We ran PBE on a two-dimensional (2D) nanosheet of SnGeSeO₃ (remark: doubtful: the cell and its end members may not have kept one structure) and found that its energy of mixing from SnGeO4 and SnGeSe4 as such sheets is 79.90 meV/atom.